{"compound": "C4H12N2S2Zn", "space_group": "C2/c", "method": "r2SCAN+rVV10", "F_vib including zero-point energy at 50 K [meV per atom]": 226, "F_vib including zero-point energy at 100 K [meV per atom]": 224, "F_vib including zero-point energy at 200 K [meV per atom]": 218, "F_vib including zero-point energy at 298 K [meV per atom]": 208, "F_vib including zero-point energy at 600 K [meV per atom]": 158, "F_vib including zero-point energy at 1000 K [meV per atom]": 57}